Calculated properties

r²SCAN+U gives monoclinic double perovskite MnO6Sr2Te a conduction-band effective mass of 0.47 mₑ.

r2SCAN predicts that Bi7Nb3O18 in P1 has an average Bi Bader charge of 1.97 e, an average Nb Bader charge of 2.87 e and an average O Bader charge of -1.25 e.